Relaxed structures from a DFT study of these cases:
- C on Si's site with added H near the interface of nitrided SiO2 on 4H-SiC(11-20)
- C on Si's site near the interface of nitrided SiO2 on 4H-SiC(11-20)

They can include metastable forms and reference structures, such as a clean host or a free molecule. Learned potentials proposed many of the starting structures, and made any amorphous part.

A periodic cell (C69H5N12O60Si106, charge -1), relaxed in r2SCAN:
252
Lattice="10.6618 0 0 0 10.0772 0 0.2082 1.0451 27.3764" pbc="T T T"
Si 2.637 0.166 0.609
C 2.726 2.128 0.567
Si 0.949 2.878 0.646
Si 8.02 0.396 0.738
Si 9.952 5.384 0.699
Si 6.203 7.812 0.723
C 6.307 9.686 0.707
Si 6.27 2.849 0.79
Si 4.591 5.283 0.788
Si 0.939 7.838 0.789
N 7.857 2.147 0.913
N 0.879 4.641 0.858
N 6.217 4.603 0.901
N 4.627 7.035 0.914
N 10.013 7.132 0.924
N 1.007 9.601 0.855
C 0.043 2.123 2.137
C 8.937 4.664 2.134
C 3.622 9.655 2.131
Si 0.079 0.234 2.182
Si 5.379 0.26 2.208
C 5.35 2.144 2.248
Si 3.585 2.741 2.212
Si 8.913 2.774 2.188
C 3.586 4.638 2.225
Si 1.822 5.268 2.216
Si 7.167 5.28 2.209
C 1.878 7.149 2.231
C 7.209 7.168 2.159
Si 3.649 7.749 2.222
Si 8.983 7.794 2.212
C 8.966 9.696 2.163
Si 2.724 0.213 3.722
Si 8.07 0.245 3.743
C 2.697 2.114 3.731
Si 0.921 2.747 3.732
Si 9.826 5.275 3.748
Si 6.299 7.798 3.743
C 0.943 9.681 3.744
C 6.287 9.689 3.73
C 8.066 2.149 3.757
Si 6.273 2.764 3.773
C 0.939 4.638 3.755
C 6.287 4.658 3.763
Si 4.496 5.272 3.774
C 4.515 7.173 3.776
C 9.839 7.176 3.788
Si 0.964 7.789 3.776
Si 0.06 0.231 5.29
Si 5.4 0.235 5.283
C 0.05 2.126 5.275
C 5.384 2.133 5.292
Si 3.602 2.75 5.286
Si 8.94 2.75 5.309
C 3.608 4.64 5.297
C 8.943 4.65 5.288
Si 1.826 5.267 5.301
Si 7.169 5.284 5.298
C 1.832 7.164 5.312
C 7.181 7.176 5.267
Si 3.631 7.792 5.319
Si 8.945 7.801 5.334
C 3.619 9.681 5.268
C 8.946 9.682 5.269
C 2.71 2.133 6.819
C 8.056 2.097 6.838
Si 0.929 2.747 6.827
Si 6.281 2.754 6.834
C 0.932 4.646 6.828
C 6.291 4.651 6.832
Si 4.513 5.274 6.838
C 4.549 7.169 6.844
Si 6.34 7.8 6.834
C 0.954 9.679 6.819
C 6.278 9.683 6.815
Si 2.719 10.313 6.818
Si 8.068 10.264 6.835
Si 9.816 5.295 6.852
Si 0.928 7.799 6.856
C 9.758 7.225 6.963
C 5.374 2.142 8.346
C 8.943 4.606 8.348
C 1.863 7.174 8.344
C 7.391 7.219 8.31
C 8.984 7.774 8.297
C 8.969 9.472 8.315
C 3.603 9.689 8.349
C 10.699 2.094 8.354
Si 8.93 2.723 8.38
Si 3.605 2.763 8.364
C 3.61 4.648 8.359
Si 1.837 5.282 8.359
Si 7.212 5.305 8.359
Si 3.643 7.798 8.374
Si 5.373 10.329 8.352
Si 10.702 10.261 8.367
C 9.765 7.218 9.675
Si 0.921 7.797 9.844
C 2.708 2.137 9.904
C 8.048 2.073 9.888
Si 0.923 2.748 9.893
Si 6.286 2.747 9.88
C 0.927 4.646 9.878
C 6.289 4.651 9.881
Si 4.52 5.295 9.886
Si 9.805 5.3 9.852
C 4.569 7.185 9.878
Si 6.434 7.853 9.879
C 0.945 9.682 9.918
C 6.211 9.732 9.878
Si 8.054 10.156 9.893
Si 2.718 10.314 9.902
H 8.016 8.478 9.956
Si 8.884 7.856 11.276
C 10.71 2.134 11.431
C 5.38 2.16 11.421
Si 8.914 2.728 11.429
Si 3.594 2.773 11.444
C 8.92 4.638 11.413
C 3.619 4.664 11.419
Si 1.828 5.269 11.405
Si 7.143 5.278 11.438
C 1.832 7.173 11.372
Si 3.643 7.797 11.41
Si 5.384 10.335 11.408
C 7.139 7.138 11.462
C 3.6 9.697 11.451
C 8.966 9.74 11.491
Si 10.719 10.316 11.478
Si 9.838 5.298 12.912
C 9.873 7.176 12.867
Si 0.975 7.786 12.931
C 6.289 9.695 12.948
C 2.663 2.145 13.029
C 8.012 2.137 13.035
Si 0.888 2.726 12.994
Si 6.245 2.774 12.978
C 0.926 4.627 12.955
C 6.256 4.652 13.019
Si 4.477 5.292 12.984
C 4.535 7.174 13.008
Si 6.307 7.792 12.974
Si 2.701 10.333 12.996
Si 8.073 10.31 13.011
C 0.954 9.676 13.073
N 1.994 7.106 14.213
N 10.573 2.006 14.314
N 5.217 2.14 14.258
N 3.485 4.626 14.303
N 7.318 7.143 14.283
Si 1.873 5.372 14.383
Si 7.242 5.384 14.449
Si 8.943 7.814 14.37
N 9.006 9.579 14.354
Si 5.342 10.454 14.36
Si 8.991 2.775 14.515
Si 3.636 2.873 14.453
C 9 4.677 14.519
Si 3.567 7.821 14.457
C 3.646 9.685 14.478
Si 10.594 10.326 14.548
H 3.132 10.044 15.38
O 6.339 10.126 15.584
O 0.922 5.145 15.714
O 9.672 7.119 15.686
H 8.417 2.292 15.793
O 6.474 4.925 15.806
Si 9.984 5.511 15.874
O 4.149 7.314 15.898
O 3.135 2.522 15.99
O 0.444 9.909 16.08
O 4.152 4.681 17.121
Si 5.737 5.048 17.213
Si 6.379 10.009 17.159
Si 3.328 3.322 17.398
O 9.54 5.093 17.386
Si 4.62 7.588 17.411
O 5.119 9.112 17.619
O 7.756 9.327 17.597
Si 0.526 9.976 17.705
O 6.401 1.396 17.798
O 5.826 6.563 17.758
O 0.385 1.444 18.134
O 1.897 3.583 18.081
O 6.398 3.998 18.247
O 1.946 9.439 18.275
O 4.208 2.505 18.505
O 3.415 7.33 18.462
O 10.072 9.152 18.569
Si 5.816 2.566 18.712
Si 0.934 2.672 19.005
Si 9.869 5.04 18.96
Si 8.519 9.289 19.008
O 0.435 6.05 19.312
Si 2.741 8.506 19.336
O 10.308 3.552 19.423
O 7.886 8.039 19.815
O 8.616 5.505 19.892
O 8.261 10.6 19.942
O 3.942 9.307 20.062
O 6.292 2.34 20.228
O 1.791 2.177 20.285
O 1.789 7.907 20.508
Si 0.661 6.785 20.739
Si 8.434 6.868 20.768
Si 7.198 1.214 20.957
O 9.902 7.399 21.237
Si 4.557 9.781 21.471
O 6.141 10.154 21.457
Si 2.342 1.839 21.748
O 3.737 1.043 21.829
O 1.036 5.707 21.898
O 7.469 6.622 22.034
O 8.049 1.967 22.119
O 1.176 0.97 22.477
O 4.303 8.593 22.54
O 2.648 3.165 22.632
O 9.682 4.115 22.646
O 7.002 4.221 22.947
Si 8.325 3.277 23.039
Si 0.182 5.155 23.164
Si 6.843 5.8 23.296
O 5.306 6.311 23.554
Si 4.94 7.888 23.844
O 10.179 6.365 23.977
O 6.394 8.536 24.059
Si 1.024 10.841 24.074
Si 2.318 3.391 24.201
O 1.205 4.544 24.247
O 10.134 10.721 24.436
O 1.908 9.584 24.53
O 8.587 2.788 24.569
O 7.693 5.988 24.672
O 1.648 2.058 24.823
O 8.888 8.263 25.049
O 7.561 10.526 25.013
O 3.604 3.746 25.094
Si 9.101 6.663 25.125
O 4.005 8.221 25.135
Si 8.896 1.334 25.199
Si 7.432 8.937 25.204
Si 2.848 9.17 25.78
Si 4.047 3.991 26.629
O 9.542 6.132 26.587
O 6.905 8.399 26.625
O 3.394 10.489 26.616
O 9.172 1.315 26.782
O 5.601 3.473 26.832
H 0.417 3.616 26.784
O 4.118 5.62 26.849
O 1.885 8.366 26.802
H 5.976 11.077 27.192

A periodic cell (C69H5N12O60Si106, net moment 1 μB), relaxed in r2SCAN:
252
Lattice="10.6618 0 0 0 10.0772 0 0.2082 1.0451 27.3764" pbc="T T T"
Si 2.654 0.156 0.601
C 2.742 2.115 0.565
Si 0.967 2.862 0.635
Si 8.032 0.384 0.727
Si 9.972 5.366 0.666
Si 6.216 7.8 0.711
C 6.319 9.673 0.705
Si 6.284 2.836 0.782
N 0.897 4.625 0.846
Si 4.608 5.27 0.778
Si 0.957 7.824 0.759
N 1.024 9.588 0.848
N 7.869 2.133 0.907
N 6.231 4.589 0.897
N 4.644 7.022 0.907
N 10.031 7.119 0.867
C 0.06 2.108 2.131
C 8.955 4.646 2.11
C 7.229 7.155 2.148
C 3.637 9.643 2.131
Si 0.094 0.219 2.17
Si 5.393 0.248 2.204
C 5.365 2.131 2.248
Si 3.601 2.729 2.205
Si 8.929 2.757 2.173
C 3.604 4.626 2.221
Si 1.841 5.255 2.197
Si 7.187 5.268 2.195
C 1.899 7.135 2.207
Si 3.669 7.737 2.208
Si 9.005 7.779 2.153
C 8.98 9.681 2.155
Si 2.737 0.202 3.715
Si 8.084 0.226 3.737
C 2.713 2.102 3.731
C 8.078 2.124 3.747
Si 0.936 2.732 3.722
C 0.957 4.626 3.744
Si 9.841 5.256 3.71
C 9.859 7.16 3.703
Si 0.99 7.77 3.741
Si 6.327 7.784 3.736
C 0.957 9.665 3.74
C 6.301 9.676 3.735
Si 6.29 2.753 3.765
C 6.309 4.647 3.76
Si 4.52 5.26 3.763
C 4.553 7.161 3.764
Si 8.986 7.773 5.229
Si 0.071 0.215 5.282
Si 5.411 0.234 5.279
C 0.063 2.106 5.27
C 5.402 2.132 5.298
Si 3.617 2.74 5.281
Si 8.949 2.722 5.287
C 3.634 4.629 5.295
C 8.951 4.605 5.253
Si 1.857 5.251 5.28
Si 7.189 5.272 5.292
C 1.909 7.151 5.265
C 7.209 7.168 5.286
Si 3.676 7.785 5.293
C 3.632 9.675 5.272
C 8.958 9.66 5.285
C 9.964 7.081 6.626
C 2.725 2.118 6.822
C 8.064 2.094 6.845
Si 0.946 2.723 6.816
Si 6.29 2.76 6.839
C 0.968 4.604 6.815
C 6.305 4.67 6.847
Si 9.867 5.236 6.766
Si 4.52 5.276 6.836
Si 1.002 7.776 6.774
Si 6.353 7.815 6.85
C 0.946 9.663 6.829
C 6.278 9.689 6.826
Si 2.725 10.306 6.819
C 4.56 7.173 6.859
Si 8.063 10.253 6.851
H 9.449 7.452 7.524
C 8.954 4.659 8.327
C 1.831 7.176 8.343
C 5.376 2.15 8.362
C 10.689 2.095 8.356
Si 3.598 2.767 8.365
Si 8.934 2.761 8.366
C 3.606 4.656 8.363
Si 1.825 5.28 8.35
Si 7.214 5.339 8.376
C 7.317 7.291 8.442
Si 3.615 7.806 8.37
C 8.888 9.525 8.45
C 3.603 9.695 8.368
Si 5.38 10.332 8.361
Si 10.686 10.256 8.382
C 8.669 8.005 8.822
C 9.676 7.293 9.805
Si 0.886 7.824 9.847
C 2.69 2.157 9.911
C 8.03 2.158 9.912
Si 0.901 2.766 9.896
Si 6.256 2.793 9.893
C 0.901 4.677 9.884
C 6.275 4.689 9.894
Si 4.49 5.3 9.896
Si 9.776 5.339 9.86
C 4.495 7.196 9.912
Si 6.268 7.841 9.926
C 0.93 9.699 9.931
C 6.248 9.721 9.908
Si 2.703 10.334 9.909
Si 8.023 10.338 9.936
C 5.36 2.182 11.426
C 10.683 2.153 11.442
C 3.595 4.684 11.431
C 8.905 4.682 11.431
Si 1.801 5.289 11.417
Si 7.128 5.318 11.448
C 1.783 7.195 11.388
Si 3.587 7.821 11.441
Si 8.915 7.845 11.447
Si 5.367 10.355 11.428
Si 3.568 2.792 11.456
Si 8.902 2.78 11.461
C 7.142 7.213 11.45
C 3.582 9.72 11.462
C 8.912 9.729 11.473
Si 10.692 10.333 11.483
C 2.642 2.17 13.04
C 7.996 2.162 13.045
Si 0.867 2.746 13.011
Si 6.225 2.802 12.986
C 0.905 4.65 12.97
C 6.239 4.69 13.021
Si 4.452 5.316 12.997
Si 9.82 5.312 12.95
C 4.512 7.199 13.014
C 9.856 7.198 12.959
Si 0.96 7.814 12.964
Si 6.281 7.827 12.996
C 6.264 9.724 12.967
Si 8.043 10.333 13.032
Si 2.678 10.362 13.01
C 0.924 9.701 13.08
N 1.981 7.13 14.228
N 10.551 2.029 14.326
N 5.198 2.171 14.262
N 3.464 4.651 14.312
N 7.289 7.167 14.296
Si 1.855 5.395 14.404
Si 8.906 7.844 14.448
N 8.984 9.607 14.367
Si 5.319 10.485 14.384
Si 8.969 2.796 14.54
Si 3.617 2.899 14.472
C 8.976 4.697 14.54
Si 7.216 5.404 14.47
Si 3.554 7.847 14.48
C 3.621 9.713 14.49
Si 10.577 10.353 14.57
H 3.107 10.067 15.394
O 6.325 10.148 15.592
O 0.896 5.177 15.725
H 8.391 2.304 15.81
O 6.445 4.933 15.812
O 9.623 7.134 15.751
Si 9.957 5.522 15.913
O 4.15 7.331 15.902
O 3.12 2.54 15.999
O 0.432 9.916 16.081
O 4.138 4.693 17.131
Si 5.722 5.057 17.233
Si 6.374 10.024 17.172
Si 3.318 3.332 17.419
O 9.519 5.065 17.404
Si 4.615 7.602 17.423
O 5.11 9.128 17.619
O 7.75 9.331 17.59
Si 0.52 9.981 17.716
O 6.4 1.415 17.796
O 5.823 6.577 17.759
O 0.378 1.452 18.13
O 1.884 3.589 18.089
O 6.389 4.009 18.258
O 1.944 9.443 18.269
O 4.205 2.512 18.511
O 3.405 7.335 18.459
O 10.065 9.149 18.561
Si 5.814 2.574 18.726
Si 0.93 2.669 19.018
Si 9.858 5.029 18.984
Si 8.512 9.284 19.008
O 0.421 6.051 19.306
Si 2.732 8.511 19.34
O 10.304 3.544 19.444
O 7.881 8.028 19.803
O 8.604 5.496 19.905
O 8.256 10.597 19.933
O 3.938 9.308 20.059
O 6.294 2.339 20.235
O 1.801 2.161 20.278
O 1.775 7.912 20.501
Si 0.653 6.785 20.736
Si 8.426 6.866 20.773
Si 7.2 1.208 20.961
O 9.896 7.4 21.233
O 6.143 10.145 21.449
Si 4.559 9.773 21.471
Si 2.349 1.83 21.747
O 3.742 1.034 21.835
O 1.036 5.7 21.883
O 7.463 6.622 22.036
O 8.058 1.952 22.12
O 1.177 0.966 22.471
O 4.313 8.576 22.53
O 2.653 3.161 22.625
O 9.698 4.095 22.641
O 7.016 4.209 22.94
Si 8.338 3.265 23.038
Si 0.191 5.143 23.154
Si 6.846 5.786 23.294
O 5.309 6.295 23.555
Si 4.955 7.875 23.834
O 10.18 6.354 23.956
O 6.411 8.521 24.046
Si 1.033 10.836 24.068
Si 2.325 3.387 24.194
O 1.22 4.548 24.24
O 10.146 10.701 24.437
O 1.934 9.587 24.517
O 8.599 2.774 24.567
O 7.696 5.974 24.671
O 1.648 2.057 24.818
O 8.901 8.246 25.048
O 7.571 10.512 25.015
O 3.614 3.731 25.089
Si 9.109 6.646 25.109
O 4.03 8.218 25.129
Si 8.908 1.319 25.193
Si 7.445 8.922 25.194
Si 2.873 9.168 25.763
Si 4.06 3.978 26.619
O 9.558 6.098 26.565
O 6.918 8.385 26.618
O 3.415 10.483 26.612
O 9.186 1.3 26.779
O 5.612 3.457 26.83
H 0.431 3.595 26.777
O 4.131 5.606 26.845
O 1.913 8.355 26.782
H 5.987 11.066 27.192

A periodic cell (C69H5N12O60Si106, net moment 1 μB), relaxed in r2SCAN:
252
Lattice="10.6618 0 0 0 10.0772 0 0.2082 1.0451 27.3764" pbc="T T T"
Si 2.633 0.17 0.608
C 2.722 2.131 0.567
Si 0.947 2.883 0.643
Si 8.018 0.398 0.737
Si 9.948 5.389 0.698
Si 6.2 7.815 0.724
C 6.304 9.688 0.712
Si 6.267 2.853 0.787
Si 4.588 5.286 0.786
Si 0.934 7.843 0.795
N 7.853 2.151 0.914
N 0.874 4.646 0.863
N 6.212 4.606 0.904
N 4.625 7.038 0.923
N 10.01 7.135 0.942
N 1.003 9.605 0.865
C 0.04 2.128 2.139
C 8.933 4.669 2.137
C 3.617 9.659 2.137
Si 0.075 0.239 2.184
Si 5.375 0.263 2.208
C 5.346 2.146 2.249
Si 3.581 2.744 2.207
Si 8.91 2.777 2.182
C 3.581 4.641 2.227
Si 1.818 5.274 2.214
Si 7.163 5.283 2.207
C 1.873 7.155 2.243
C 7.203 7.171 2.17
Si 3.644 7.753 2.224
Si 8.978 7.799 2.223
C 8.962 9.699 2.173
Si 2.719 0.218 3.72
Si 8.069 0.243 3.747
C 2.692 2.118 3.732
Si 0.917 2.752 3.729
Si 9.824 5.286 3.742
Si 6.292 7.799 3.746
C 6.284 9.689 3.737
C 8.062 2.147 3.753
Si 6.269 2.764 3.767
C 0.935 4.645 3.757
C 6.282 4.659 3.765
Si 4.492 5.274 3.77
C 4.508 7.175 3.784
C 9.832 7.186 3.812
Si 0.957 7.797 3.783
C 0.937 9.689 3.754
Si 0.056 0.24 5.295
Si 5.394 0.233 5.281
C 0.047 2.135 5.281
C 5.377 2.13 5.29
Si 3.598 2.751 5.279
Si 8.935 2.769 5.285
C 3.602 4.645 5.298
C 8.938 4.65 5.274
Si 1.823 5.276 5.294
Si 7.164 5.28 5.294
C 1.818 7.174 5.33
C 7.175 7.173 5.277
Si 3.624 7.796 5.32
C 3.613 9.682 5.274
C 8.942 9.689 5.298
Si 8.933 7.798 5.364
Si 8.046 0.301 6.806
C 2.716 2.129 6.82
C 8.034 2.171 6.809
Si 0.946 2.764 6.816
Si 6.263 2.768 6.819
C 0.944 4.645 6.823
C 6.271 4.65 6.827
Si 9.822 5.24 6.832
Si 4.503 5.279 6.832
Si 6.353 7.796 6.835
C 0.935 9.685 6.839
C 6.292 9.687 6.819
Si 2.718 10.312 6.818
C 4.551 7.175 6.852
Si 0.904 7.794 6.876
C 9.735 7.141 7.002
C 7.384 7.142 8.345
Si 5.394 10.32 8.347
C 5.382 2.138 8.354
C 0.073 2.166 8.357
Si 8.936 2.733 8.366
Si 3.605 2.755 8.363
C 3.608 4.645 8.36
C 8.939 4.59 8.355
Si 7.183 5.243 8.358
Si 1.834 5.275 8.357
C 1.858 7.168 8.351
C 8.953 7.328 8.35
Si 3.632 7.802 8.362
H 8.942 8.822 8.358
C 3.614 9.689 8.357
C 8.943 9.945 8.356
Si 0.073 10.373 8.369
C 9.738 7.137 9.7
Si 0.911 7.791 9.831
C 2.713 2.13 9.91
C 8.03 2.168 9.925
Si 0.939 2.76 9.9
Si 6.26 2.77 9.892
C 0.942 4.642 9.892
C 6.271 4.651 9.893
Si 9.817 5.234 9.879
Si 4.505 5.283 9.886
C 4.556 7.179 9.875
Si 6.359 7.797 9.857
C 0.937 9.683 9.905
C 6.294 9.688 9.869
Si 2.72 10.31 9.901
Si 8.047 10.376 9.906
Si 8.947 7.796 11.334
C 5.379 2.143 11.418
C 10.702 2.129 11.431
Si 3.593 2.764 11.449
C 8.924 4.637 11.438
C 3.62 4.66 11.423
Si 1.832 5.269 11.414
Si 7.152 5.282 11.428
C 1.829 7.176 11.366
C 7.178 7.177 11.406
Si 3.637 7.797 11.414
C 3.613 9.69 11.441
C 8.938 9.691 11.414
Si 5.4 10.316 11.4
Si 8.918 2.752 11.463
Si 10.715 10.308 11.459
Si 9.848 5.284 12.933
C 9.889 7.17 12.876
Si 0.996 7.789 12.933
C 6.294 9.69 12.94
C 2.667 2.142 13.03
C 8.02 2.121 13.036
Si 0.891 2.718 13
Si 6.251 2.766 12.973
C 0.932 4.623 12.961
C 6.267 4.657 13.005
Si 4.482 5.287 12.984
C 4.549 7.17 12.993
Si 6.318 7.796 12.957
Si 2.707 10.334 12.991
Si 8.072 10.293 12.992
C 0.952 9.675 13.06
N 2.009 7.103 14.205
N 10.578 2.001 14.316
N 5.225 2.139 14.252
N 3.493 4.623 14.3
N 7.329 7.135 14.251
N 9.016 9.573 14.322
Si 1.883 5.368 14.392
Si 8.944 7.814 14.378
Si 5.35 10.452 14.362
Si 8.995 2.764 14.528
Si 3.643 2.871 14.461
C 9.003 4.67 14.527
Si 7.245 5.378 14.45
Si 3.584 7.819 14.458
C 3.651 9.683 14.469
Si 10.602 10.324 14.551
H 3.14 10.037 15.375
O 6.353 10.111 15.573
O 0.926 5.151 15.715
O 9.675 7.115 15.679
H 8.418 2.28 15.801
O 6.463 4.931 15.794
Si 9.988 5.506 15.891
O 4.168 7.31 15.887
O 3.141 2.519 15.99
O 0.441 9.894 16.072
O 4.152 4.677 17.114
Si 5.735 5.046 17.214
Si 6.386 10.009 17.155
Si 3.33 3.318 17.407
O 9.536 5.092 17.391
Si 4.624 7.588 17.411
O 5.12 9.114 17.602
O 7.761 9.326 17.591
Si 0.528 9.97 17.707
O 6.401 1.404 17.77
O 5.831 6.563 17.751
O 0.387 1.442 18.114
O 1.895 3.576 18.076
O 6.404 3.994 18.235
O 1.951 9.434 18.266
O 3.412 7.328 18.447
O 4.214 2.503 18.505
O 10.073 9.144 18.561
Si 5.824 2.562 18.707
Si 0.931 2.663 19.003
Si 9.865 5.033 18.972
Si 8.52 9.282 19.01
O 0.433 6.041 19.313
Si 2.742 8.5 19.334
O 10.302 3.54 19.414
O 7.884 8.027 19.804
O 8.61 5.497 19.897
O 8.263 10.592 19.94
O 3.95 9.292 20.057
O 6.303 2.332 20.217
O 1.785 2.163 20.279
O 1.786 7.903 20.499
Si 0.658 6.782 20.741
Si 8.429 6.864 20.771
Si 7.203 1.207 20.96
O 9.899 7.399 21.231
Si 4.557 9.775 21.47
O 6.141 10.149 21.453
Si 2.339 1.831 21.745
O 3.735 1.038 21.815
O 1.033 5.706 21.899
O 7.465 6.624 22.037
O 8.049 1.964 22.121
O 1.175 0.961 22.477
O 4.3 8.593 22.543
O 2.644 3.159 22.627
O 9.68 4.113 22.646
O 7.001 4.22 22.947
Si 8.323 3.276 23.042
Si 0.179 5.152 23.166
Si 6.839 5.798 23.298
O 5.303 6.311 23.559
Si 4.936 7.887 23.847
O 10.178 6.363 23.979
O 6.389 8.537 24.067
Si 1.02 10.838 24.074
Si 2.316 3.387 24.196
O 1.204 4.54 24.247
O 10.131 10.72 24.441
O 1.9 9.579 24.537
O 8.583 2.787 24.573
O 7.69 5.987 24.675
O 1.649 2.054 24.823
O 7.557 10.526 25.028
O 3.601 3.744 25.091
Si 9.098 6.663 25.122
O 4.001 8.219 25.142
O 8.886 8.263 25.052
Si 8.894 1.334 25.202
Si 7.429 8.936 25.208
Si 2.844 9.168 25.782
Si 4.043 3.993 26.623
O 9.538 6.138 26.591
O 6.908 8.396 26.634
O 3.389 10.488 26.623
O 9.173 1.316 26.789
O 5.597 3.475 26.834
H 0.41 3.62 26.785
O 1.883 8.367 26.814
O 4.113 5.622 26.851
H 5.975 11.078 27.196
